Relaxed structures from a DFT study of a free-standing 2.92 nm thick (111) film of TaN (Fm-3m); 23 atomic layers, both faces Ta-terminated

They can include metastable forms, forms that only their symmetry keeps from distorting, and reference structures, such as a clean host or a free molecule. Many lattices were held, and may come from another functional.

A film (11 N and 12 Ta atoms), relaxed in PBEsol:
23
Lattice="3.111 0 0 1.5555 2.6942 0 0 0 42.9" pbc="T T F"
Ta 3.111 1.796 7.683
N 0 0 8.817
Ta 1.556 0.898 10.051
N 3.111 1.796 11.332
Ta 0 0 12.644
N 1.556 0.898 13.905
Ta 3.111 1.796 15.152
N 0 0 16.401
Ta 1.556 0.898 17.661
N 3.111 1.796 18.93
Ta 0 0 20.197
N 1.556 0.898 21.45
Ta 3.111 1.796 22.703
N 0 0 23.97
Ta 1.556 0.898 25.239
N 3.111 1.796 26.499
Ta 0 0 27.748
N 1.556 0.898 28.995
Ta 3.111 1.796 30.256
N 0 0 31.568
Ta 1.556 0.898 32.849
N 3.111 1.796 34.083
Ta 0 0 35.217

A film (11 N and 12 Ta atoms), relaxed in r2SCAN:
23
Lattice="3.111 0 0 1.5555 2.6942 0 0 0 42.9" pbc="T T F"
Ta 3.111 1.796 7.517
N 0 0 8.703
Ta 1.556 0.898 9.943
N 3.111 1.796 11.219
Ta 0 0 12.536
N 1.556 0.898 13.838
Ta 3.111 1.796 15.115
N 0 0 16.365
Ta 1.556 0.898 17.624
N 3.111 1.796 18.9
Ta 0 0 20.175
N 1.556 0.898 21.45
Ta 3.111 1.796 22.725
N 0 0 24
Ta 1.556 0.898 25.276
N 3.111 1.796 26.535
Ta 0 0 27.785
N 1.556 0.898 29.062
Ta 3.111 1.796 30.364
N 0 0 31.681
Ta 1.556 0.898 32.957
N 3.111 1.796 34.197
Ta 0 0 35.383
